crystal	system	method	remark	result
transfer of the cyclo-CCHCHCHCH ligand from the Ru adatom of Ru(cyclo-CCHCHCHCH)* to the Ru(10-15) surface	-	harmonic transition-state theory on rev-vdW-DF2	this method missed its lab check on barriers; an adsorbate's ring lies on the surface, and has nearly left its metal	log₁₀ of the forward rate constant kf (s⁻¹) at 200 °C 3.1; log₁₀ of the forward rate constant kf (s⁻¹) at 300 °C 4.8; log₁₀ of the forward rate constant kf (s⁻¹) at 400 °C 6.0
elementary step hfac* + H2O* → H(hfac)* + OH* over Ir(100)	Hhfac: hexafluoroacetylacetone (enol), hfac: hexafluoroacetylacetonate	harmonic transition-state theory on rev-vdW-DF2	this method missed its lab check on barriers; a lower minimum lies just before the saddle	log10 k_fwd (s⁻¹ per site, unit coverages) at 200 °C 9.4; log10 k_fwd (s⁻¹ per site, unit coverages) at 300 °C 9.6; log10 k_fwd (s⁻¹ per site, unit coverages) at 400 °C 9.8
elementary step Rh(CH2CHCH2)3* + H* ⟶ Rh(CH2CHCH2)2* + CH3CHCH2* on H-precovered Rh(211) at 11.2 H per nm²	in-plane cell area 1.78 nm²	harmonic transition-state theory on RPBE//rev-vdW-DF2	a lower path, on which other bonds change too, may exist; the barrier may be too low, as DFT didn't follow the whole path; may be too fast, as any rise to the separated fragments isn't counted	log10 k_fwd (s⁻¹ per site, unit coverages) at 200 °C 6.8; log10 k_fwd (s⁻¹ per site, unit coverages) at 300 °C 8.1; log10 k_fwd (s⁻¹ per site, unit coverages) at 400 °C 9.1
the reaction CH3C(CH2)(CH3)N* → CH3C(CH2)CH3* + N* on Mo(110) precovered with 23.2 B per nm²	1.12 nm² cell	harmonic transition-state theory on rev-vdW-DF2	this method missed its lab check on clean surfaces' barriers	log₁₀ of the forward rate constant kf (s⁻¹) at 200 °C 2.5; log₁₀ of the forward rate constant kf (s⁻¹) at 300 °C 4.5; log₁₀ of the forward rate constant kf (s⁻¹) at 400 °C 5.9; common logarithm of the rate constant of the back reaction in s⁻¹ per site, at 300 °C and unit coverages 1.3